Calculations on hexagonal CdN₂ (P6/mmm, hexagonal) with RPA@r2SCAN (remark: doubtful: it includes the strain energy of another functional's geometry) yield an energy of formation of 0.21 eV/atom.